| Compound | Symmetry | Case | Functional | Remark | Equilibrium activation energy of diffusion by Al vacancies, from its most stable site (Rh-rich) [eV] | Equilibrium activation energy of diffusion by Al vacancies, from its most stable site (Al-rich) [eV] |
|---|---|---|---|---|---|---|
| cubic AlRh | Pm-3m, no. 221 | Li in solid solution, rich limits from the elemental reference phases or the onset of spontaneous vacancy formation, neglecting secondary compound phases | RPBE on r2SCAN geometries | the same calculation in r2SCAN missed its lab check; may not be converged with the cell's size; this route is in doubt | 2.20 | 4.11 |